DFT results

We ran transition-state theory on rev-vdW-DF2//r2SCAN+rVV10 on acetic acid adsorbed on amorphous SiO₂ surface with an OH density of 4.1 nm⁻² (1.45 nm² supercell, gas pressure 10 Pa) (remark: not checked against measurements; one patch of a glass that a learned potential made; the slab has a lower form) and found that its log10 of the equilibrium fractional coverage by the intact molecule, ignoring reactions (250 °C) is -4.2.
We ran transition-state theory on r2SCAN+rVV10 on tricarbonyl(1,3-cyclohexadiene)ruthenium adsorbed on a full inhibitor layer of butanal (bound by butanal → C4H8O*; 0.9 per nm²) on a-Si₃N₄ slab terminated by NH₂ (4.3 nm⁻²) and NH (4.3 nm⁻²) (1.16 nm² supercell, gas pressure 10 Pa) (remark: not checked against measurements; one patch of a glass that a learned potential made; the slab has a lower form; with estimated vibrations) and found that its log10 of the equilibrium fractional coverage by the intact molecule, ignoring reactions (250 °C) is -7.1.
We ran transition-state theory on r2SCAN+rVV10 on tricarbonyl(trimethylenemethane)ruthenium adsorbed on a full inhibitor layer of aniline (bound by aniline → C6H6N* + H*; 2.7 per nm²) on adsorbate-free (010) face of NiSi (Miller indices referred to the Pnma cell with b shortest) (1.13 nm² supercell, gas pressure 10 Pa) (remark: not checked against measurements; the slab has a lower form; with estimated vibrations) and found that its log10 of the equilibrium fractional coverage by the intact molecule, ignoring reactions (250 °C) is -6.8.
When Hf(NO3)4 adsorbed on hydroxylated m-ZrO₂(1̄11), bridging OH coverage 4.5 nm⁻² (1.33 nm² supercell, gas pressure 10 Pa) is calculated with transition-state theory on HSE06-D3(BJ)//r2SCAN+rVV10 (remark: not checked against measurements; includes a rearrangement of the surface; the adsorbed molecule has a nearly broken bond), the log10 of the equilibrium fractional coverage by the intact molecule, ignoring reactions (250 °C) is 0.0.
We ran transition-state theory on optB88-vdW//r2SCAN+rVV10 on isopropanol adsorbed on bare W(110) (1.13 nm² cell, gas at 10 Pa) (remark: not checked against measurements) and found that its log10 of the equilibrium fractional coverage by the intact molecule, ignoring reactions (250 °C) is -2.3.
We ran transition-state theory on HSE06-D3(BJ)//r2SCAN+rVV10 on tetrakis(dimethylamido)hafnium adsorbed on a full inhibitor layer of (dimethylamino)trimethylsilane (bound by SiMe3(NMe2) + H* → SiC3H9* + C2H7N; 2.5 per nm²), less one molecule per cell, on amorphous HfO₂ surface with an OH density of 6.7 nm⁻² (1.19 nm² supercell, gas pressure 10 Pa) (remark: not checked against measurements; one patch of a glass that a learned potential made; with estimated vibrations) and found that its log10 of the equilibrium fractional coverage by the intact molecule, ignoring reactions (250 °C) is -4.1.
When MoCl5 adsorbed on bare NiAl(110) (0.92 nm² cell, gas at 10 Pa) is calculated with transition-state theory on optB88-vdW//r2SCAN+rVV10 (remark: not checked against measurements), the log10 of the equilibrium fractional coverage by the intact molecule, ignoring reactions (250 °C) is 0.0.
When tricarbonyl(trimethylenemethane)ruthenium adsorbed on a full inhibitor layer of aniline (bound by aniline + OH* → C6H6N* + H2O; 4.5 per nm²), less one molecule per cell, on amorphous Al₂O₃ surface with an OH density of 7.2 nm⁻² (1.11 nm² supercell, gas pressure 10 Pa) is calculated with transition-state theory on ωB97M-V//r2SCAN+rVV10 (remark: not checked against measurements; one patch of a glass that a learned potential made; the slab has a lower form; with estimated vibrations), the log10 of the equilibrium fractional coverage by the intact molecule, ignoring reactions (250 °C) is -9.1.